{"compound": "CNC(CH2)NC* on O-precovered Ru(0001), 9.8 O nm⁻²", "system": "supercell area of 1.02 nm²", "method": "rev-vdW-DF2", "d(C_ads–Ru_surf), shortest [Å]": 1.92, "longest C-N bond length in the adsorbate [Å]": 1.40, "carbon–carbon bond length in the adsorbate [Å]": 1.35, "internal C-H bond length of the adsorbate [Å]": 1.09}